Computed values

Ta6C2N(11-21) slab in P-31m | r²SCAN | surface energy σ: 2.8 J/m^2
LiLa2Os(100) slab in Fm-3m | r²SCAN+rVV10 | surface energy σ: 0.7 J/m^2
Ca2AuN(010) slab in Cmcm | GGA-PBE | surface energy σ: 0.5 J/m^2
HgTiTe2(0001) slab in P6_3/mmc | r²SCAN | surface energy σ: 0.1 J/m^2
half-Heusler HfPdSn in F-43m, (100) surface | r²SCAN+rVV10 (remark: may be polar) | surface energy σ: 2.1 J/m^2
Y5Th3Rh8(111) slab in Pm-3m | r²SCAN+rVV10 | surface energy σ: 1.5 J/m^2
simple cubic Po(100) slab | r²SCAN+rVV10 | surface energy σ: 0.3 J/m^2
orthorhombic perovskite BaTiO3(111) slab | r²SCAN+rVV10 (remark: may be polar) | surface energy σ: 1.6 J/m^2
Ba4Cu2S3(01-11) slab in P-3m1 | GGA-PBE | surface energy σ: 0.6 J/m^2
rock-salt LaO in Fm-3m, (100) surface | GGA-PBE | surface energy σ: 0.7 J/m^2
ThPt3B(112) slab in P4mm | r²SCAN+rVV10 | surface energy σ: 1.8 J/m^2
defect chalcopyrite HgGa2S4 in I-4, (100) surface | r²SCAN+rVV10 | surface energy σ: 0.6 J/m^2